Calculated properties

One impact of a neutral 50 eV Ar atom on α-cristobalite SiO2(101), 4.9 ≡Si–OH per nm² (incident along the normal, aimed at a point 0.1 Å from the highest Si atom, on a line that passes 0.87 Å from O at the top and 1.68 Å from H 0.1 Å above the top, slab at 0 K) was studied in r2SCAN molecular dynamics (remark: not checked against measurements; one trajectory, not a mean), where its kinetic energy of the reflected argon atom equals 4.30 eV, its E_f/E_i of the scattered Ar equals 8.6 %, its Ar reflection angle (from the surface normal) equals 54 degrees and its lab-frame scattering angle of reflected Ar w.r.t. its incident direction equals 126 degrees.

Within r2SCAN molecular dynamics, one impact of a neutral 25 eV Ar atom on bare Cu(100) (incident along the normal, on a line that passes 0.95 Å from Cu at the top and 1.75 Å from Cu at the top, slab at 0 K) (remark: one trajectory, not a mean) is found to have a kinetic energy of the reflected argon atom of 3.29 eV, an E_f/E_i of the scattered Ar of 13.2 %, an Ar reflection angle (from the surface normal) of 12 degrees and a lab-frame scattering angle of reflected Ar w.r.t. its incident direction of 168 degrees.

One impact of a neutral 25 eV Ar atom on chlorinated monoclinic HfO2(-111) bearing 2.3 terminal Cl/nm² and 6.9 μ-Cl/nm² (incident along the normal, aimed at a point 0.1 Å from the highest Hf atom, on a line that passes 0.10 Å from Hf at the top and 1.27 Å from O 1.5 Å below the top, slab at 0 K) was studied in r2SCAN molecular dynamics (remark: not checked against measurements; the total energy wasn't well conserved; one trajectory, not a mean), where its kinetic energy of the reflected argon atom equals 9.22 eV and its E_f/E_i of the scattered Ar equals 36.9 %.

Within r2SCAN molecular dynamics, one impact of a neutral 50 eV Ar atom on clean (110) surface of molybdenum (launched straight down at a 0 K slab, toward a spot 0.1 Å from the highest Mo atom, on a line 0.10 Å from a top Mo and 1.47 Å from another Mo 2.1 Å below the top) (remark: one trajectory, not a mean) is found to have a kinetic energy of the reflected argon atom of 11.59 eV, an E_f/E_i of the scattered Ar of 23.2 %, an Ar reflection angle (from the surface normal) of 15 degrees and a lab-frame scattering angle of reflected Ar w.r.t. its incident direction of 165 degrees.